- Zr6TlAl (P4/mmm): r2SCAN meta-GGA magnetic moment per atom 0.00 μB/atom
- TaW3 (Immm, #71): r2SCAN meta-GGA (remark: −2.54 eV and −2.39 eV on other faces) ΔE_O* (r2SCAN) -2.132 eV
- BaTe2O6 (Cmcm, #63): the study of doping limits (r2SCAN, against HSE06's band edges) n-type Fermi-level pinning position below the conduction band edge 0.71 eV, lowest Fermi level attainable by p-type doping, referenced to the VBM 1.01 eV
- Sr2ZrN2 (P-3m1, #164): vdW-DF-cx volumetric mass density 5.10 g cm⁻³, formation energy with respect to competing phases 83 meV per atom, density of states at the Fermi level 0.36 per eV per atom
- Cd2Si(P2O7)2 (C2/c): r2SCAN meta-GGA bulk modulus B 51 GPa
- Ag32N (Pm-3m, #221), spin-restricted: r2SCAN meta-GGA volumetric mass density 10.20 g cm⁻³, cohesive energy 2.83 eV atom⁻¹, density of states at the Fermi level 0.288 per eV per atom
- LiLa(CO3)2 (C2/c), (010) surface: r2SCAN+rVV10 ionization energy 7.27 eV
- VW3 (Fm-3m, #225), (211) face: r2SCAN meta-GGA γ_surf 3.73 J m⁻²